DFT results

[DD-PBE0 on HSE06 geometries] monoclinic hafnium(IV) oxide, (Mg_Hf–Ta_Hf) defect complex, charge 0, spin 1/2, about C1 symmetry, nucleus: Hf with 7 O at 2.04 to 2.23 Å, 2.23 Å from the atom with the most spin (remark: this charge is never the stable one; the isotropic part lacks core polarization): isotropic hyperfine coupling constant of ¹⁷⁷Hf = -15.1 MHz, dipolar ¹⁷⁷Hf hyperfine coupling constant T (A∥ = a_iso + 2T) = -0.70 MHz